First-principles data

| formula | symmetry | method | result | measured |
|---|---|---|---|---|
| Tl2SrTe2 | P-3m1 | rev-vdW-DF2 | density ρ 6.56 g cm⁻³; energy relative to the most stable decomposition products 44 meV atom⁻¹ | - |
| TiV2Cl6 | P-31m | r2SCAN+U+rVV10 | density ρ 3.03 g cm⁻³; energy relative to the most stable decomposition products 2 meV atom⁻¹ | - |
| B2 NiGa | Pm-3m | DFT (PBEsol) | density ρ 8.99 g cm⁻³; energy relative to the most stable decomposition products 37 meV atom⁻¹; DOS at the Fermi level 0.42 per eV per atom | - |
| Tl2SeO3 | P-3m1 | r2SCAN+rVV10 | density ρ 7.32 g cm⁻³; cohesive energy 3.55 eV per atom | - |
| Ca3YCuSi7 | P-6m2 | DFT (r2SCAN) | density ρ 3.29 g cm⁻³; energy relative to the most stable decomposition products 46 meV atom⁻¹; cohesive energy 4.42 eV per atom; DOS at the Fermi level 0.38 per eV per atom | - |
| TiCl2 | P6_3/mmc | optB86b-vdW | density ρ 3.46 g cm⁻³; energy relative to the most stable decomposition products -51 meV atom⁻¹ | TiCl2 (P-3m1): density 3.13 g/cm³ (298 K, printed as relative density) |
| BeCo2O4 | Fd-3m | r2SCAN+U | density ρ 5.60 g cm⁻³ | - |
| SnSi2O6 | C2/c | DFT (r2SCAN) | density ρ 4.12 g cm⁻³; energy relative to the most stable decomposition products 52 meV atom⁻¹; cohesive energy 5.88 eV per atom | - |